Calculated properties

## ZnCd2Te3 (space group Cm)
PBEsol results
lattice constant a: 7.785 Å
lattice constant b: 13.46 Å
lattice constant c: 4.475 Å
density: 5.824 g/cm³
mean distance to the nearest neighbour: 2.691 Å
mean distance from Zn to its 4 nearest neighbours: 2.644 Å

## LaYO3(11-20) surface (space group P-3m1), 7.6 Å film
PBEsol results
surface energy: 1.2 J/m²

## Ta2O3Se (space group P3m1)
r2SCAN results
density of states within about 0.4 eV of the Fermi level: 0.675 states/eV per atom

## Ga5N2PAs2 (space group Cm)
PET-OMat-S (machine-learned potential) results
formation energy: -0.2 eV per atom

## RbTlTe(010) surface (space group Pnma), 7.7 Å film
r2SCAN+D3(BJ) results
remark: doubtful: it includes the strain energy of another functional's geometry
surface energy: 0.3 J/m²

## TaWS4 (space group Pmma), atomically thin sheet, 4 layers
r2SCAN+SOC results
density of states within about 0.2 eV of the Fermi level: 0.384 states/eV per atom

## L12 ScPt3 (space group Pm-3m), Li substituting for Pt, 16.7% Li
LDA results
remark: doubtful
density of states within about 0.4 eV of the Fermi level: 0.319 states/eV per atom

## AlPO4 (space group P21), (001) surface, 9.0 Å film
WC results
remark: doubtful: it includes the strain energy of another functional's geometry
surface energy: 0.9 J/m²

## Mg3Zn2S5 (space group I4/mmm), neutral magnesium vacancy defect (site 2 of 2), 50-atom cell
PBEsol results
mean outward shift of the defect site's first shell of neighbours: 0.080 Å
largest shift of a host atom: 0.278 Å

## Sn3S3TeSe2, sheet
r2SCAN results
remark: doubtful
electron affinity: 5.6 eV

## PbSnTe2 (space group Pmma)
PBEsol results
lattice constant a: 7.804 Å
lattice constant b: 4.415 Å
lattice constant c: 7.607 Å

## fluorite-type CoSi2, neutral cobalt self-interstitial, 24-atom cell, Si-rich
SevenNet-l3i5 (machine-learned potential) results
formation energy: 1.3 eV

## MgTiO3, arsenic incorporated on the oxygen sublattice in a sheet, 1 in 18
WC results
remark: doubtful
electron affinity: 3.2 eV

## HfSnO4 (space group Cmmm), neutral antisite hafnium on the tin sublattice, under +1.6% of biaxial strain in the (100) plane ({110} on the underlying tetragonal axes), 24-atom cell
PBE results
calculated widest gap near the Fermi level: 2.218 eV
calculated gap between filled and empty levels: 2.218 eV

## MnSiSb2 (space group P3m1), (11-20) surface, 6.0 Å film
LDA results
remark: doubtful: it includes the strain energy of another functional's geometry
surface energy: 0.5 J/m²

## Al3PSb2 (space group Cm), tin incorporated on the aluminum sublattice (next to 2 P and 2 Sb), 1 in 15
PBE+D3(BJ) results
remark: doubtful: it includes the strain energy of another functional's geometry
substitution energy: 1.1 eV